## LaMg4Ag5 (P4/mmm)
DFT (r2SCAN) results
interband ε2 (3 eV): 4.4
interband ε2 (5 eV): 3.2

## ZrAgZnIn (Pmmm)
DFT (r2SCAN) results
interband ε2 (0.5 eV): 42
interband ε2 (0.75 eV): 31
interband ε2 (1 eV): 24
interband ε2 (1.25 eV): 17
interband ε2 (1.5 eV): 14
interband ε2 (2 eV): 11

## CuInTiSe2S (Cmcm)
DFT (r2SCAN) results
interband ε2 (0.5 eV): 16
interband ε2 (0.75 eV): 14
interband ε2 (1 eV): 13
interband ε2 (1.25 eV): 18
interband ε2 (1.5 eV): 18
interband ε2 (2 eV): 14

## ZrCuIn (F-43m)
DFT (r2SCAN) results
interband ε2 (3 eV): 14
interband ε2 (5 eV): 5.7

## GaZr4N2S (P-6m2)
DFT (r2SCAN) results
interband ε2 (3 eV): 12
interband ε2 (5 eV): 6.7

## Y8Ge3SeS4 (R-3m)
DFT (r2SCAN) results
interband ε2 (0.5 eV): 8.1
interband ε2 (0.75 eV): 3.6
interband ε2 (1 eV): 6.0
interband ε2 (1.25 eV): 6.3
interband ε2 (1.5 eV): 7.4
interband ε2 (2 eV): 8.6

## ScIrIn2 (Cmcm)
DFT (r2SCAN) results
interband ε2 (0.5 eV): 46
interband ε2 (0.75 eV): 28
interband ε2 (1 eV): 17
interband ε2 (1.25 eV): 15
interband ε2 (1.5 eV): 19
interband ε2 (2 eV): 21

## TaW3Mo4 (Immm)
DFT (r2SCAN) results
interband ε2 (3 eV): 22
interband ε2 (5 eV): 23

## YAgSn (P6_3mc)
DFT (r2SCAN) results
interband ε2 (3 eV): 14
interband ε2 (5 eV): 8.1

## Ca5Mg4Zn (P4/mmm)
DFT (r2SCAN) results
interband ε2 (3 eV): 5.3
interband ε2 (5 eV): 2.2

## Ti2SbP (P6_3/mmc)
DFT (r2SCAN) results
interband ε2 (0.5 eV): 55
interband ε2 (0.75 eV): 44
interband ε2 (1 eV): 35
interband ε2 (1.25 eV): 26
interband ε2 (1.5 eV): 22
interband ε2 (2 eV): 14

## La2AsO2 (I4/mmm)
DFT (r2SCAN) results
interband ε2 (0.5 eV): 0.50
interband ε2 (0.75 eV): 0.54
interband ε2 (1 eV): 0.47
interband ε2 (1.25 eV): 0.32
interband ε2 (1.5 eV): 0.10
interband ε2 (2 eV): 0.05

## Sr2Mg3ZnSn4 (P-4m2)
DFT (r2SCAN) results
interband ε2 (3 eV): 21
interband ε2 (5 eV): 4.6

## SbAs (R3m)
r²SCAN+rVV10 results
interband ε2 (0.5 eV): 59
interband ε2 (0.75 eV): 51
interband ε2 (1 eV): 47
interband ε2 (1.25 eV): 46
interband ε2 (1.5 eV): 44
interband ε2 (2 eV): 37

## BaW2P2 (I4/mmm)
DFT (r2SCAN) results
interband ε2 (0.5 eV): 20
interband ε2 (0.75 eV): 14
interband ε2 (1 eV): 9.1
interband ε2 (1.25 eV): 9.0
interband ε2 (1.5 eV): 11
interband ε2 (2 eV): 15

## TaAu3 (Pmmn)
DFT (r2SCAN) results
interband ε2 (3 eV): 14
interband ε2 (5 eV): 13